First-principles data

Measurements on TaCo3 (Pm-3m) find a density of 12.25 g/cm³ (α, Cu3Au type, X-ray density, metastable phase, X-ray diffraction). r2SCAN gives L12 TaCo3 in Pm-3m a crystallographic density D_x of 12.73 g/cm3, a ⟨d_NN⟩ of 2.545 Å and a mean Ta–neighbor distance (12 nearest neighbors) of 2.546 Å.
r2SCAN predicts that In2Ga5AlAs8 in P3m1 has a crystallographic density D_x of 5.173 g/cm3, a ⟨d_NN⟩ of 2.486 Å, a unit-cell parameter a of 4.071 Å, a c of 26.94 Å and an average distance from the As site to its 4 nearest neighbors of 2.505 Å.
When Al2Ru (Fddd) is measured, the density is 6.206 g/cm³ (X-ray). PBEsol predicts that Al2Ru in P4/mmm has a crystallographic density D_x of 6.208 g/cm3, a ⟨d_NN⟩ of 2.571 Å, a unit-cell parameter a of 3.125 Å, a c of 8.494 Å and an average distance from the Ru site to its 12 nearest neighbors of 2.729 Å.
r2SCAN gives SrCd2Bi2 in P-3m1 a crystallographic density D_x of 7.409 g/cm3, a ⟨d_NN⟩ of 3.070 Å, a unit-cell parameter a of 4.863 Å, a c of 7.993 Å and an average distance from the Cd site to its 4 nearest neighbors of 2.995 Å.
r2SCAN predicts that ZnHfBi in P4/nmm has a crystallographic density D_x of 11.25 g/cm3, a ⟨d_NN⟩ of 2.895 Å, a unit-cell parameter a of 4.352 Å, a c of 7.059 Å and an average distance from the Zn site to its 9 nearest neighbors of 2.987 Å.
r2SCAN gives SrCaPd2O6 in Amm2 a crystallographic density D_x of 6.175 g/cm3, a ⟨d_NN⟩ of 2.089 Å, a unit-cell parameter a of 7.495 Å, a b-axis length of 3.133 Å, a c of 9.999 Å and a mean Ca–neighbor distance (8 nearest neighbors) of 2.444 Å.
When SrC2 (I4/mmm) is measured, the density is 3.19 g/cm³ (pycnometry). r²SCAN+rVV10 predicts that strontium carbide in P4_2/mnm has a crystallographic density D_x of 3.045 g/cm3, a ⟨d_NN⟩ of 1.720 Å, a unit-cell parameter a of 4.646 Å, a c of 5.643 Å and an average distance from the Sr site to its 2 nearest neighbors of 2.660 Å.
r2SCAN gives Mg7CdO8 in R-3m a crystallographic density D_x of 4.385 g/cm3, a ⟨d_NN⟩ of 2.119 Å, a unit-cell parameter a of 3.006 Å, a c of 59.60 Å and an average distance from the Cd site to its 6 nearest neighbors of 2.320 Å.
PBEsol gives Pb2HgSn3S6 in C2/m a crystallographic density D_x of 6.629 g/cm3, a unit-cell parameter a of 17.69 Å, a b-axis length of 4.130 Å, a c of 8.291 Å, a conventional unit cell angle β of 105.8 ° and an average distance from the Hg site to its 6 nearest neighbors of 2.830 Å.
r2SCAN predicts that Zn4Se3Te in Cm has a crystallographic density D_x of 5.375 g/cm3, a ⟨d_NN⟩ of 2.479 Å, a unit-cell parameter a of 15.16 Å, a b-axis length of 4.086 Å, a c of 7.059 Å and a conventional unit cell angle β of 117.7 °.
r2SCAN gives GaO in F-43m a crystallographic density D_x of 5.220 g/cm3, a ⟨d_NN⟩ of 2.069 Å, a unit-cell parameter a of 4.778 Å and a shortest interatomic distance involving Ga of 2.069 Å.
HSE06 predicts that KAgF2 in R-3m has a crystallographic density D_x of 3.370 g/cm3, a ⟨d_NN⟩ of 2.198 Å, a unit-cell parameter a of 3.912 Å, a c of 20.63 Å and an average distance from the K site to its 6 nearest neighbors of 2.654 Å.
PBEsol predicts that MnFePt in Imm2 (remark: not the ground state) has a crystallographic density D_x of 12.99 g/cm3, a ⟨d_NN⟩ of 2.572 Å, a unit-cell parameter a of 2.730 Å, a b-axis length of 3.390 Å, a c of 8.448 Å and an average distance from the Pt site to its 12 nearest neighbors of 2.659 Å.
r2SCAN gives HfZr2Ti3Nb3Ga3 in Cmm2 a crystallographic density D_x of 7.608 g/cm3, a ⟨d_NN⟩ of 2.822 Å, a unit-cell parameter a of 4.774 Å, a b-axis length of 14.32 Å, a c of 6.339 Å and a mean Hf–neighbor distance (14 nearest neighbors) of 3.090 Å.
r2SCAN gives Mg3HgO4 in Pmmm a crystallographic density D_x of 6.466 g/cm3, a ⟨d_NN⟩ of 2.120 Å, a unit-cell parameter a of 3.094 Å, a b-axis length of 4.385 Å, a c of 6.388 Å and an average distance from the Hg site to its 6 nearest neighbors of 2.339 Å.
r2SCAN gives RuCuGaAl in F-43m a crystallographic density D_x of 8.219 g/cm3, a ⟨d_NN⟩ of 2.579 Å, a unit-cell parameter a of 5.955 Å and an average distance from the Cu site to its 8 nearest neighbors of 2.579 Å.
r2SCAN gives Cs3AgAuCl2Br3 in I4mm a crystallographic density D_x of 4.498 g/cm3, a ⟨d_NN⟩ of 3.029 Å, a unit-cell parameter a of 5.118 Å, a c of 28.59 Å, a mean Ag–neighbor distance (5 nearest neighbors) of 2.697 Å and a mean Au–neighbor distance (5 nearest neighbors) of 2.748 Å.
r2SCAN gives RbNa2LaI6 in R3 a crystallographic density D_x of 3.829 g/cm3, a ⟨d_NN⟩ of 3.232 Å, a unit-cell parameter a of 8.275 Å, a c of 22.63 Å and an average distance from the Rb site to its 6 nearest neighbors of 3.665 Å.
r2SCAN predicts that ZrScRh10 in C2/m has a crystallographic density D_x of 11.03 g/cm3, a ⟨d_NN⟩ of 2.690 Å, a unit-cell parameter a of 7.722 Å, a b-axis length of 7.711 Å, a c of 6.202 Å and a conventional unit cell angle β of 108.1 °.
r2SCAN gives Cu3In in I4/mmm a crystallographic density D_x of 9.176 g/cm3, a ⟨d_NN⟩ of 2.670 Å, a unit-cell parameter a of 3.884 Å, a c of 7.328 Å and an average distance from the In site to its 12 nearest neighbors of 2.695 Å.
PBEsol gives Ca2ReNi2 in C2/m a crystallographic density D_x of 6.908 g/cm3, a ⟨d_NN⟩ of 2.632 Å, a unit-cell parameter a of 6.429 Å, a b-axis length of 9.104 Å, a c of 4.057 Å and a conventional unit cell angle β of 129.0 °.
r2SCAN predicts that MgZn3S4 in Amm2 has a crystallographic density D_x of 3.396 g/cm3, a ⟨d_NN⟩ of 2.334 Å, a unit-cell parameter a of 3.885 Å, a b-axis length of 9.319 Å, a c of 9.419 Å and an average distance from the S site to its 4 nearest neighbors of 2.367 Å.
r2SCAN predicts that TiPt2In in Fm-3m has a crystallographic density D_x of 13.73 g/cm3, a ⟨d_NN⟩ of 2.790 Å, a unit-cell parameter a of 6.442 Å and an average distance from the Pt site to its 8 nearest neighbors of 2.790 Å.
r2SCAN gives K4NaLi3S2Se2 in Fmm2 a crystallographic density D_x of 2.425 g/cm3, a ⟨d_NN⟩ of 2.820 Å, a unit-cell parameter a of 8.976 Å, a b-axis length of 8.980 Å, a c of 14.35 Å and a mean Li–neighbor distance (4 nearest neighbors) of 2.630 Å.
PBEsol gives InCu2Sb in Pmmm a crystallographic density D_x of 7.963 g/cm3, a ⟨d_NN⟩ of 2.666 Å, a unit-cell parameter a of 3.391 Å, a b-axis length of 4.116 Å, a c of 5.434 Å and an average distance from the Cu site to its 6 nearest neighbors of 2.683 Å.
HSE06 predicts that Mg3ZnTe4 in Cm has a crystallographic density D_x of 4.134 g/cm3, a ⟨d_NN⟩ of 2.732 Å, a unit-cell parameter a of 16.71 Å, a b-axis length of 4.507 Å, a c of 7.830 Å and a conventional unit cell angle β of 117.9 °.
r2SCAN predicts that Ti2Al3 in C2/m has a crystallographic density D_x of 3.646 g/cm3, a ⟨d_NN⟩ of 2.715 Å, a unit-cell parameter a of 9.381 Å, a b-axis length of 3.660 Å, a c of 6.355 Å and a conventional unit cell angle β of 132.5 °.
r2SCAN predicts that W7Ir in Pm-3 has a crystallographic density D_x of 19.44 g/cm3, a ⟨d_NN⟩ of 2.581 Å, a unit-cell parameter a of 5.018 Å and a mean radius of the first coordination shell around the tungsten site of 2.902 Å.
HSE06 predicts that Cu2CdSiS2TeSe in P1 has a crystallographic density D_x of 5.018 g/cm3, a ⟨d_NN⟩ of 2.311 Å, a unit-cell parameter a of 5.712 Å, a b-axis length of 5.721 Å, a c of 6.705 Å and a mean Se–neighbor distance (4 nearest neighbors) of 2.491 Å.
r2SCAN gives Au2SiS3 in Cc a crystallographic density D_x of 6.467 g/cm3, a ⟨d_NN⟩ of 2.195 Å, a unit-cell parameter a of 6.484 Å, a b-axis length of 12.98 Å, a c of 6.334 Å and a conventional unit cell angle β of 93.12 °.
r2SCAN gives RbP3 in I4/mcm a crystallographic density D_x of 2.176 g/cm3, a ⟨d_NN⟩ of 2.373 Å, a unit-cell parameter a of 7.847 Å, a c of 8.845 Å and an average P nearest-neighbor distance of 1.949 Å.
r2SCAN predicts that SrCu2In2 in I4/mmm has a crystallographic density D_x of 6.697 g/cm3, a ⟨d_NN⟩ of 2.747 Å, a unit-cell parameter a of 4.437 Å, a c of 11.19 Å and an average distance from the Cu site to its 5 nearest neighbors of 2.665 Å.